DFT results

Formula  Space group  System  Theory  Remark  ΔEf [eV/atom]  measured
Ta2Nb5V5  P2/c  2 + 2 superlattice  r2SCAN meta-GGA  -  0.04  -
PdAl  Pnma  -  optB88-vdW  doubtful: it includes the strain energy of another functional's geometry  -0.76  PdAl (phase not stated): formation enthalpy = -180 kJ/mol